With DFT-r2SCAN, we obtain for Hf₃Zr₇TlC₉Sb (space group P3m1) a crystal density of 8.75 g/cm^3, a formation energy with respect to competing phases of 44 meV per atom, a cohesion energy of 7.21 eV per atom and a density of states at the Fermi level of 0.27 per eV per atom.
Calculations on LiZr₂N₃ (space group Immm) with DFT-r2SCAN yield a crystal density of 5.47 g/cm^3, a formation energy with respect to competing phases of -75 meV per atom and a cohesion energy of 6.25 eV per atom.
With r2SCAN+rVV10, we obtain for PdS₂ (space group P1̄) a crystal density of 4.81 g/cm^3, a formation energy with respect to competing phases of 16 meV per atom and a cohesion energy of 3.86 eV per atom. Measurements on PdS2 (Pbca) find a density of 4.75 g/cm³.
Calculations on Sr4MgSiTe2Se (space group P4/nmm) with r2SCAN+rVV10 yield a crystal density of 4.25 g/cm^3, a formation energy with respect to competing phases of 39 meV per atom, a cohesion energy of 4.02 eV per atom and a density of states at the Fermi level of 0.03 per eV per atom.
Calculations on SrRh₂O₄ (space group Pnma) with DFT-r2SCAN yield a crystal density of 7.38 g/cm^3, a formation energy with respect to competing phases of -36 meV per atom and a cohesion energy of 5.04 eV per atom.
With DFT-r2SCAN, we obtain for BaAu₅ (space group P6/mmm) a crystal density of 13.96 g/cm^3, a formation energy with respect to competing phases of -39 meV per atom, a cohesion energy of 3.68 eV per atom and a density of states at the Fermi level of 0.48 per eV per atom.
With r2SCANh, we obtain for Ti₈TaSi₁₅O₄₇N (space group P1) a crystal density of 3.43 g/cm^3 and a formation energy with respect to competing phases of 39 meV per atom.
With DFT-r2SCAN, we obtain for Na₂AlF₅ (space group Cmcm) a crystal density of 2.58 g/cm^3, a formation energy with respect to competing phases of 39 meV per atom and a cohesion energy of 4.71 eV per atom.
Calculations on CaBiO(PO₄) (space group P2₁/c) with DFT-r2SCAN yield a crystal density of 5.06 g/cm^3, a formation energy with respect to competing phases of 23 meV per atom and a cohesion energy of 5.22 eV per atom.
Calculations on Pd₆SnSi₂ (space group P6̄) with DFT-r2SCAN yield a crystal density of 9.93 g/cm^3, a formation energy with respect to competing phases of 1 meV per atom, a cohesion energy of 4.78 eV per atom and a density of states at the Fermi level of 0.20 per eV per atom.
Calculations on ScHf2ZrC2N2 (space group P21/m) with DFT-r2SCAN yield a crystal density of 9.32 g/cm^3, a formation energy with respect to competing phases of 18 meV per atom, a cohesion energy of 7.52 eV per atom and a density of states at the Fermi level of 0.15 per eV per atom.
Calculations on InGaSeS (space group R3m) with r2SCAN+rVV10 yield a crystal density of 4.83 g/cm^3, a formation energy with respect to competing phases of 40 meV per atom and a cohesion energy of 3.54 eV per atom.
With r2SCAN+rVV10, we obtain for Cs4PdTe2Br2 (space group Cmmm) a crystal density of 5.06 g/cm^3, a formation energy with respect to competing phases of 38 meV per atom and a cohesion energy of 3.15 eV per atom.
Calculations on HoOCl (space group P4/nmm) with r2SCAN+rVV10 yield a crystal density of 7.37 g/cm^3 and a formation energy with respect to competing phases of -115 meV per atom.
Calculations on KV₂O₅ (space group P2₁/m) with DFT-PBEsol yield a crystal density of 2.70 g/cm^3 and a formation energy with respect to competing phases of 12 meV per atom.
Calculations on NbSe2 (space group P-62c) with r2SCAN+rVV10 yield a crystal density of 5.95 g/cm^3, a formation energy with respect to competing phases of 15 meV per atom, a cohesion energy of 5.05 eV per atom and a density of states at the Fermi level of 0.36 per eV per atom. In experiments on NbSe2 (2H, P63/mmc), the density is 6.3 g/cm³.
Calculations on Th₂MoO₅ (space group I4/m) with DFT-r2SCAN yield a crystal density of 9.25 g/cm^3, a formation energy with respect to competing phases of 118 meV per atom and a cohesion energy of 7.39 eV per atom.
With DFT-r2SCAN, we obtain for Ru₅Rh₇ (space group R3̄m) a crystal density of 12.43 g/cm^3, a formation energy with respect to competing phases of 21 meV per atom, a cohesion energy of 5.78 eV per atom and a density of states at the Fermi level of 1.09 per eV per atom.
With r2SCAN+rVV10, we obtain for CsBa₄O₄ (space group Cmcm) a crystal density of 4.47 g/cm^3, a formation energy with respect to competing phases of 83 meV per atom, a cohesion energy of 4.78 eV per atom and a density of states at the Fermi level of 0.15 per eV per atom.
With DFT-PBEsol, we obtain for LiAl3 (space group P63/mmc) a crystal density of 2.27 g/cm^3, a formation energy with respect to competing phases of 25 meV per atom and a density of states at the Fermi level of 0.34 per eV per atom.
With DFT-r2SCAN, we obtain for Mg₂PN₃ (space group Cc) a crystal density of 3.09 g/cm^3, a formation energy with respect to competing phases of 85 meV per atom and a cohesion energy of 4.57 eV per atom.
With r2SCAN+rVV10, we obtain for Rb₂Zn₂SbAs (space group Pmmn) a crystal density of 4.54 g/cm^3, a formation energy with respect to competing phases of 10 meV per atom and a cohesion energy of 2.32 eV per atom.
With DFT-r2SCAN, we obtain for K2Zr4O3N3 (space group P-3m1) a crystal density of 5.40 g/cm^3, a formation energy with respect to competing phases of 88 meV per atom, a cohesion energy of 6.18 eV per atom and a density of states at the Fermi level of 0.22 per eV per atom.
With DFT-r2SCAN, we obtain for (NH₄)₃KSn₄F₁₂ (space group P1) a crystal density of 3.14 g/cm^3, a formation energy with respect to competing phases of 19 meV per atom and a cohesion energy of 3.70 eV per atom.